- Zn2SnO4 (P4122) doped with Ce on 3.12% of the Zn sites (7.7×10²⁰ cm⁻³), charge-neutral periodic doping, site bonded to 4 oxygen atoms, cell fixed to the undoped r2SCAN lattice, no spin-orbit interaction: DFT-r2SCAN (remark: the same calculation in HSE06 missed its lab check; the relaxation didn't fully converge) calculated band gap change of the undoped host at the same electron concentration in a jellium background -0.010 eV, optical gap widening in a charged cell of the undoped host with as many extra electrons and a uniform positive background 0.955 eV, m*_e,opt of the undoped host at matched carrier density with jellium compensation 0.398 m₀, Drude plasma frequency of the pristine host with the same electron concentration and a uniform compensating background 1.63 eV
- AlP (F-43m) with C on 3.12% of the P sites (7.6×10²⁰ cm⁻³), periodic array of neutral dopants, at the undoped r2SCAN lattice, no spin-orbit coupling: LAK on r2SCAN geometries (remark: the same calculation in HSE06 missed its lab check) calculated bandgap shift of the undoped host with the same number of holes and a uniform compensating background 0.025 eV, optical mass of the pristine host at the same hole density with compensating jellium 0.674 m₀, bare plasma energy of the undoped host with the same number of holes in jellium 1.25 eV
- MgZnO2 (Pmc21) with Al on 6.25% of the Zn sites (1.3×10²¹ cm⁻³), ordered alloy, periodic array of neutral dopants, at the undoped r2SCAN lattice, no spin-orbit coupling: LAK on r2SCAN geometries (remark: the same calculation in HSE06 missed its lab check) calculated band gap change of the undoped host at the same electron concentration in a jellium background -0.011 eV, optical gap widening in a charged cell of the undoped host with as many extra electrons and a uniform positive background 1.085 eV, m*_e,opt of the undoped host at matched carrier density with jellium compensation 0.504 m₀, Drude plasma frequency of the pristine host with the same electron concentration and a uniform compensating background 1.90 eV
- Zn2SnO4 (P4122) with Zr at 1.5×10²¹ cm⁻³ on 6.25% of Zn sites, periodic neutral impurity centers of point group 2, first coordination shell of 6 O, pristine r2SCAN lattice vectors, non-SOC calculation: HSE06 on r2SCAN geometries (remark: this method missed its lab check; another form is close in energy, and other methods may prefer it) calculated band gap change of the undoped host at the same electron concentration in a jellium background -0.282 eV, optical gap widening in a charged cell of the undoped host with as many extra electrons and a uniform positive background 1.789 eV, m*_e,opt of the undoped host at matched carrier density with jellium compensation 0.537 m₀, Drude plasma frequency of the pristine host with the same electron concentration and a uniform compensating background 2.82 eV
- hexagonal ZnO (P63mc) in which La substitutes for 1.39% of the Zn (dopant concentration 5.9×10²⁰ cm⁻³), neutral dopants on a regular lattice, r2SCAN cell of the dopant-free crystal, SOC off: TASK on r2SCAN geometries (remark: the same calculation in HSE06 missed its lab check) calculated band gap change of the undoped host at the same electron concentration in a jellium background -0.029 eV, optical gap widening in a charged cell of the undoped host with as many extra electrons and a uniform positive background 0.857 eV, m*_e,opt of the undoped host at matched carrier density with jellium compensation 0.397 m₀, Drude plasma frequency of the pristine host with the same electron concentration and a uniform compensating background 1.43 eV
- AlAs (F-43m) with Be replacing 3.12% of the Al atoms (6.8×10²⁰ cm⁻³), neutral dopants on a regular lattice, r2SCAN cell of the dopant-free crystal, SOC off: DFT-r2SCAN (remark: the same calculation in HSE06 missed its lab check) calculated bandgap shift of the undoped host with the same number of holes and a uniform compensating background 0.025 eV, optical mass of the pristine host at the same hole density with compensating jellium 0.554 m₀, bare plasma energy of the undoped host with the same number of holes in jellium 1.30 eV
- GaAlAs2:Be (P-4m2, [Be] = 6.8×10²⁰ cm⁻³, 6.25% of Ga sites), neutral dopants arranged periodically in an ordered alloy, fixed undoped r2SCAN cell, without spin-orbit interaction: HSE06 on r2SCAN geometries (remark: this method missed its lab check) calculated bandgap shift of the undoped host with the same number of holes and a uniform compensating background -0.014 eV, optical band gap widening (undoped host, same hole concentration, jellium background) 0.247 eV, optical mass of the pristine host at the same hole density with compensating jellium 0.468 m₀, bare plasma energy of the undoped host with the same number of holes in jellium 1.42 eV
- Be-doped AlSb (F-43m, 6.25% of Al sites substituted, 1.1×10²¹ cm⁻³), neutral dopants in a periodic supercell, lattice constants fixed at the undoped r2SCAN+rVV10 values, without SOC: DFT-r2SCAN (remark: the same calculation in HSE06 missed its lab check) calculated bandgap shift of the undoped host with the same number of holes and a uniform compensating background 0.034 eV, optical mass of the pristine host at the same hole density with compensating jellium 0.446 m₀, bare plasma energy of the undoped host with the same number of holes in jellium 1.82 eV
- R3m InGaZnO4 with 11.1% of the In atoms replaced by Re (1.4×10²¹ cm⁻³), crystalline, separate Ga and Zn layers, periodic dopants (q = 0), undoped r2SCAN cell, w/o SOC: LAK on r2SCAN geometries (remark: the same calculation in HSE06 missed its lab check) calculated band gap change of the undoped host at the same electron concentration in a jellium background 0.017 eV, optical gap widening in a charged cell of the undoped host with as many extra electrons and a uniform positive background 1.343 eV, m*_e,opt of the undoped host at matched carrier density with jellium compensation 0.465 m₀, Drude plasma frequency of the pristine host with the same electron concentration and a uniform compensating background 2.01 eV
- rutile GeO2 (P42/mnm) with Sb at 6.25% of the Ge positions and a dopant density of 2.2 × 10²¹ /cm³, neutral dopants on a regular lattice, r2SCAN cell of the dopant-free crystal, SOC off: DFT-r2SCAN (remark: the same calculation in HSE06 missed its lab check) calculated band gap change of the undoped host at the same electron concentration in a jellium background 0.002 eV, optical gap widening in a charged cell of the undoped host with as many extra electrons and a uniform positive background 1.876 eV, m*_e,opt of the undoped host at matched carrier density with jellium compensation 0.556 m₀, Drude plasma frequency of the pristine host with the same electron concentration and a uniform compensating background 2.36 eV
- Si-doped GaP (F-43m, 6.25% of P sites substituted, 1.5×10²¹ cm⁻³), neutral dopants on a regular lattice, r2SCAN cell of the dopant-free crystal, SOC off: HSE06 on r2SCAN geometries (remark: this method missed its lab check) calculated bandgap shift of the undoped host with the same number of holes and a uniform compensating background 0.012 eV, optical mass of the pristine host at the same hole density with compensating jellium 0.475 m₀, bare plasma energy of the undoped host with the same number of holes in jellium 2.12 eV
- N-site-doped AlN (P63mc, [O]/([O]+[N]) = 6.25%, N_O = 3.0×10²¹ cm⁻³), neutral dopants on a regular lattice, r2SCAN cell of the dopant-free crystal, SOC off: LAK on r2SCAN geometries (remark: the same calculation in HSE06 missed its lab check) calculated band gap change of the undoped host at the same electron concentration in a jellium background -0.091 eV
- Sn-doped GaSb (F-43m, 6.25% of Ga sites substituted, 1.1×10²¹ cm⁻³), neutral dopants in a periodic supercell, lattice constants fixed at the undoped r2SCAN+rVV10 values, without SOC: HSE06 on r2SCAN geometries (remark: this method missed its lab check) calculated band gap change of the undoped host at the same electron concentration in a jellium background -0.010 eV
- Tl-substituted Si3Ge (P-4m2, 4.17% of the Si sublattice, dopant concentration 1.5×10²¹ cm⁻³), chemically ordered alloy, neutral supercell dopants, site coordinated by 2 Si + 2 Ge, host r2SCAN lattice constants, mm2 site symmetry, SOC neglected: TASK on r2SCAN geometries (remark: the same calculation in HSE06 missed its lab check; another form is close in energy, and other methods may prefer it) calculated bandgap shift of the undoped host with the same number of holes and a uniform compensating background 0.034 eV, optical mass of the pristine host at the same hole density with compensating jellium 0.345 m₀, bare plasma energy of the undoped host with the same number of holes in jellium 2.45 eV
- Se-doped BAs (F-43m, 3.12% of As sites substituted, 1.1×10²¹ cm⁻³), neutral dopants on a regular lattice, r2SCAN cell of the dopant-free crystal, SOC off: LAK on r2SCAN geometries (remark: the same calculation in HSE06 missed its lab check) calculated band gap change of the undoped host at the same electron concentration in a jellium background -0.009 eV, m*_e,opt of the undoped host at matched carrier density with jellium compensation 0.377 m₀, Drude plasma frequency of the pristine host with the same electron concentration and a uniform compensating background 2.04 eV
- InSb (F-43m) with S replacing 3.12% of the Sb atoms (4.5×10²⁰ cm⁻³), neutral dopants in a periodic supercell, lattice constants fixed at the undoped r2SCAN+rVV10 values, without SOC: HSE06 on r2SCAN geometries (remark: this method missed its lab check) calculated band gap change of the undoped host at the same electron concentration in a jellium background -0.012 eV